Computed values

Within DFT-HSE06, Ca on the Si site in 4H-SiC (4H polytype, charge -1, spin 1/2, on the quasi-cubic site of Si, about Cs symmetry, nucleus: Si with 4 C at 1.86 to 1.90 Å, 1.86 Å from the atom with the most spin, mean of 3 alike) (remark: the isotropic part lacks core polarization) is found to have a smallest-magnitude principal value of the ²⁹Si hyperfine tensor of 27.5 MHz, a ²⁹Si hyperfine parameter A2 (principal values ordered by magnitude) of 28.2 MHz and a largest-magnitude principal value of the ²⁹Si hyperfine tensor of 29.1 MHz.
Within DFT-HSE06, Al on Si's site next to Ti on Si's site in β-Si3N4 (space group P63/m) (charge 0, spin 1/2, about C1 symmetry, nucleus: Si with 4 N at 1.72 to 1.77 Å, 1.77 Å from the atom with the most spin, the lower in isotropic coupling's size of 2 such) (remark: the isotropic part lacks core polarization) is found to have a smallest-magnitude principal value of the ²⁹Si hyperfine tensor of 24.5 MHz, a ²⁹Si hyperfine parameter A2 (principal values ordered by magnitude) of 24.6 MHz and a largest-magnitude principal value of the ²⁹Si hyperfine tensor of 25.2 MHz.
Mn on the Si site in sinoite (Si2N2O) (charge -1, spin 2, about C1 symmetry, nucleus: Si with 1 O at 1.62 Å and 3 N at 1.68 to 1.74 Å, 3.01 Å from the atom with the most spin) was studied in DFT-HSE06 (remark: the isotropic part lacks core polarization), where its smallest-magnitude principal value of the ²⁹Si hyperfine tensor equals -5.98 MHz, its ²⁹Si hyperfine parameter A2 (principal values ordered by magnitude) equals -6.49 MHz and its largest-magnitude principal value of the ²⁹Si hyperfine tensor equals -8.39 MHz.
Ag on the Si site in zincblende SiGe (an ordered alloy, charge -2, spin 1/2, about C1 symmetry, nucleus: Si with 4 Ge at 2.39 to 2.41 Å, 6.06 Å from the atom with the most spin) was studied in DFT-HSE06 (remark: the isotropic part lacks core polarization), where its smallest-magnitude principal value of the ²⁹Si hyperfine tensor equals -16.7 MHz, its ²⁹Si hyperfine parameter A2 (principal values ordered by magnitude) equals -17.4 MHz and its largest-magnitude principal value of the ²⁹Si hyperfine tensor equals -26.7 MHz.